Computed values

1. cubic rubidium sodium zinc fluoride (Rb2NaZnF6) (Fm-3m): PET-MAD-S 1.6 (machine-learned potential) min. optical phonon freq. at Γ (imag. as negative) 90.61 cm-1
2. tetragonal intermetallic BaPtAl6 (P4/mmm): SOGGA min. optical phonon freq. at Γ (imag. as negative) 87.03 cm-1
3. ZrPtSn (F-43m), +3% uniaxial strain along [001]: DFT-r2SCAN min. optical phonon freq. at Γ (imag. as negative) 157.4 cm-1
4. tetragonal intermetallic Y5Ag (P4/mmm): DFT-PBEsol min. optical phonon freq. at Γ (imag. as negative) 59.21 cm-1, phonon-induced electrical resistivity parallel to the basal plane at 300 K 45.96 μΩ-cm, c-axis ρe-ph at 300 K 125.5 μΩ-cm, total EPC strength λ 0.590, electronic mean free path ℓ at 300 K 2.671 nm
5. orthorhombic indium gallium telluride (InGaTe3) (Cmc21): PET-MAD-S 1.6+D3(BJ) (machine-learned potential) min. optical phonon freq. at Γ (imag. as negative) 26.81 cm-1
6. In2AlAsSb2 (P3m1), +2% biaxial strain in the (0001) plane: DFT-PBEsol min. optical phonon freq. at Γ (imag. as negative) 24.53 cm-1
7. cubic AsCu3 (Pm-3m), at 3 GPa: DFT-r2SCAN min. optical phonon freq. at Γ (imag. as negative) 123.8 cm-1
8. SrCa2P2 (P-3m1): AM05 min. optical phonon freq. at Γ (imag. as negative) 109.7 cm-1
9. tetragonal B2AsSb (P-4m2), [100]–[001] shear strain: +3%: DFT-r2SCAN min. optical phonon freq. at Γ (imag. as negative) 161.1 cm-1, isotropic average of the lattice thermal conductivity tensor at 300 K 282.1 W/(m·K), lattice thermal conductivity perpendicular to the c axis at 300 K 321.6 W/(m·K), lattice thermal conductivity κL along c at 300 K 202.9 W/(m·K), isotopically pure lattice thermal conductivity κ_pure at 300 K, averaged over x, y and z 377.8 W/(m·K)
10. orthorhombic yttrium nickel boride (YNiB2) (Amm2), ε_[100] = +2.25%, uniaxial: CHGNet 0.3.0 (machine-learned potential) min. optical phonon freq. at Γ (imag. as negative) 97.91 cm-1
11. rhombohedral lithium silver chloride (Li3AgCl4) (R3m): DFT-HSE06 min. optical phonon freq. at Γ (imag. as negative) 27.18 cm-1
12. orthorhombic intermetallic LaYRhNi (Amm2): PET-OMat-S (machine-learned potential) min. optical phonon freq. at Γ (imag. as negative) 75.58 cm-1
13. trigonal ordered BeZnS1.75Se0.25 (P3m1): DFT-PBEsol min. optical phonon freq. at Γ (imag. as negative) 40.09 cm-1, ε∞ (isotropic average) 5.806, isotropic average of the lattice thermal conductivity tensor at 300 K 23.25 W/(m·K), lattice thermal conductivity perpendicular to the c axis at 300 K 26.74 W/(m·K), lattice thermal conductivity κL along c at 300 K 16.29 W/(m·K), isotopically pure lattice thermal conductivity κ_pure at 300 K, averaged over x, y and z 25.40 W/(m·K)
14. monoclinic copper aluminum telluride (CuAlTe2) (Pm): r2SCAN+D3(BJ) min. optical phonon freq. at Γ (imag. as negative) 22.23 cm-1
15. A-type Y2O3, [0001]–[11-20] shear strain: +5.4%: DFT-PBEsol min. optical phonon freq. at Γ (imag. as negative) 138.0 cm-1, ε∞ (isotropic average) 4.505, directionally averaged long-wavelength refractive index 2.123; vs experiment: unstrained Y2O3 (Ia-3): electronic permittivity 3.64, refractive index 1.97 (at 500 nm, bulk reference value)
16. trigonal Al3PAsSb (P3m1), (11-20) plane strained biaxially by +2.4%: DFT-r2SCAN min. optical phonon freq. at Γ (imag. as negative) 60.88 cm-1, isotropic average of the lattice thermal conductivity tensor at 300 K 33.02 W/(m·K), lattice thermal conductivity perpendicular to the c axis at 300 K 38.53 W/(m·K), lattice thermal conductivity κL along c at 300 K 21.99 W/(m·K), isotopically pure lattice thermal conductivity κ_pure at 300 K, averaged over x, y and z 33.72 W/(m·K)
17. pyrite PtN2, ε_[001] = +1.5%, uniaxial: DFT-PBEsol min. optical phonon freq. at Γ (imag. as negative) 176.2 cm-1, ε∞ (isotropic average) 19.12, directionally averaged long-wavelength refractive index 4.372
18. chalcopyrite CuGaTe2, ε_[100] = +3%, uniaxial: DFT-PBEsol min. optical phonon freq. at Γ (imag. as negative) 55.79 cm-1
19. monoclinic cesium vanadium selenide (CsVSe2) (C2/c): DFT-r2SCAN min. optical phonon freq. at Γ (imag. as negative) 32.72 cm-1
20. rhombohedral In7P2As2Sb3 (R3m), ε_[0001] = +2.4%, uniaxial: PET-OMat-S (machine-learned potential) min. optical phonon freq. at Γ (imag. as negative) 22.34 cm-1
21. rhombohedral Bi (R-3m): DFT-PBEsol min. optical phonon freq. at Γ (imag. as negative) 66.24 cm-1
22. NiAs-type IrSn, at 1.5 GPa: optB86b-vdW min. optical phonon freq. at Γ (imag. as negative) 103.2 cm-1
23. monoclinic hafnium tin platinum sulfide (HfSn2PtS8) (C2/m), (100) in-plane biaxial strain of +3%, no out-of-plane cell relaxation: DFT-PBEsol min. optical phonon freq. at Γ (imag. as negative) -56.35 cm-1
24. orthorhombic NiAsTe (Pmn21): DFT (LDA) min. optical phonon freq. at Γ (imag. as negative) 91.32 cm-1
25. monoclinic ordered Cs0.5Rb0.5SbF4 (C2): DFT-PBEsol min. optical phonon freq. at Γ (imag. as negative) 16.06 cm-1, ε∞ (isotropic average) 2.439, directionally averaged long-wavelength refractive index 1.562
26. L12 MnNi3 (Pm-3m), +2% uniaxial strain along [001]: MEAM (force field) min. optical phonon freq. at Γ (imag. as negative) 205.3 cm-1
27. trigonal AcScTeO6 (P312), ε_[0001] = -2%, uniaxial: MACE-MPA-0+D3(BJ) (machine-learned potential) min. optical phonon freq. at Γ (imag. as negative) 83.91 cm-1
28. rhombohedral ordered In0.6Al0.4As0.2Sb0.8 (R3m), (10-10) plane strained biaxially by +2%: vdW-DF2 min. optical phonon freq. at Γ (imag. as negative) 24.64 cm-1
29. monoclinic MoGeO2 (C2/m), (010) plane strained biaxially by -1%: DFT-HSE06 min. optical phonon freq. at Γ (imag. as negative) 80.28 cm-1
30. V7Mo (I4/mmm): DFT-r2SCAN min. optical phonon freq. at Γ (imag. as negative) 146.8 cm-1
31. rhombohedral titanium vanadium molybdenum oxide (TiVMo2O6) (R3), (0001) plane strained biaxially by +2.4%: PET-OMat-S (machine-learned potential) min. optical phonon freq. at Γ (imag. as negative) 163.7 cm-1
32. Li5AgCu4 (Cmmm), -1.5% uniaxial strain along [100]: DFT-PBEsol min. optical phonon freq. at Γ (imag. as negative) 58.06 cm-1